{"formula": "reaction RuCp2* → Ru(Cp)* + (Cp)* on Ru(0001) precovered with 5.0 O per nm²", "case": "lateral cell area: 1.59 nm²", "xc": "optB88-vdW//rev-vdW-DF2", "remark": "the same calculation in rev-vdW-DF2 missed its lab check on clean surfaces' barriers; DFT didn't follow the whole path", "barrier height from the adsorbed reactant to the transition state [eV]": 1.46, "saddle-point energy with respect to the gaseous reactant [eV]": 0.35}
{"formula": "the reaction CH2CCH* → CHCCH* + H* on Mo(110)", "xc": "RPBE//rev-vdW-DF2", "barrier height from the adsorbed reactant to the transition state [eV]": 0.85}
{"formula": "C₂H₄(a) → 2 CH₂(a) over Rh(111)", "xc": "optB88-vdW//rev-vdW-DF2", "remark": "the same calculation in rev-vdW-DF2 missed its lab check", "barrier height from the adsorbed reactant to the transition state [eV]": 1.32, "saddle-point energy with respect to the gaseous reactant [eV]": 0.09}
{"formula": "CH₂CCH(ads) → CH₂C(ads) + CH(ads) on Ir(111)", "xc": "rev-vdW-DF2", "remark": "this method missed its lab check", "barrier height from the adsorbed reactant to the transition state [eV]": 0.81}